{"compound": "aluminium nitride (AlN)", "method": "DFT (PBEsol)", "formation energy from the elements [eV/atom]": -1.52, "lab value": "formation enthalpy -76.1 kcal/mol, or -1.65 eV/atom (298 K, dissociation pressure)"}